Calculated properties

We ran rev-vdW-DF2 on rhombohedral In$_3$BN$_4$ (space group R$\bar{3}$m) and found that its volume is 11.2 Å³ per atom. When zinc blende SiGe is calculated with r²SCAN, the volume is 21.5 Å³ per atom. We ran PET-OMAD-S (machine-learned potential) on monoclinic Tl$_2$Bi$_2$Te$_3$Se (space group Cm) and found that its bulk modulus is 32 GPa. When rhombohedral MoTiC$_2$ (space group R$\bar{3}$m) is calculated with GGA-PBEsol, the volume is 10.0 Å³ per atom. We ran r²SCAN on body-centered cubic elemental tantalum (biaxial ε$_∥$ = +1.5%, (001) plane) and found that its resistivity at 300 K is 15.5 μΩ cm. In the lab, unstrained Ta (Im-3m) shows a resistivity of 13.5 μΩ cm (298 K). When cubic Laves phase Al2La (space group Fd-3m) is calculated with r²SCAN, the density of states within about 0.2 eV of the Fermi level is 0.561 states/eV per atom. We ran GGA-PBEsol on hcp zirconium and found that its resistivity at 300 K is 50.6 μΩ cm. Experimentally, Zr (P63/mmc) has a resistivity of 41 μΩ cm (α, hcp, 298 K). We ran GFN1-xTB (tight binding) on 15R-carborundum (space group R3m) and found that its energy relative to the zinc blende structure is 17.05 meV/atom.